Simulation summary

the Boltzmann equation for a metal (on r²SCAN's electron-phonon coupling, with PBEsol's spin-orbit correction) run on YThN2 (space group R-3m) finished: mean free path of electrons at 300 K in r2SCAN, with any correction for spin-orbit coupling = 5.5 nm, phonon-limited resistivity at 300 K = 29.48 μΩ cm, resistivity at 300 K of a square wire 8 nm wide in r2SCAN, with any correction for spin-orbit coupling = 38.5 μΩ cm, Drude lifetime of the electrons at 300 K in r2SCAN, with any correction for spin-orbit coupling = 6.4 fs, ratio of the highest to the lowest resistivity by direction in r2SCAN, with any correction for spin-orbit coupling = 1.43, phonon-limited resistivity at 300 K along the best direction in r2SCAN, with any correction for spin-orbit coupling = 23.61 μΩ cm
phonons alone in r²SCAN, at 300 K run on LaYIn6 (space group P4/mmm, tetragonal) finished: mean free path of electrons at 300 K in r2SCAN, with any correction for spin-orbit coupling = 8.1 nm, phonon-limited resistivity at 300 K in r2SCAN, with any correction for spin-orbit coupling = 17.00 μΩ cm